First-principles data

formula, space group, system, functional, remark, binding energy Eb (positive values indicate an attractive interaction) [eV]
Cu, Fm-3m, "F-S pair (F on Cu's site and S on Cu's site), 108-site supercell, 2.91 Å apart, on lattice sites 2.53 Å apart, sharing no host neighbours", r2SCAN, this method missed its lab check on indium's pairs in Cu and Ag, 0.492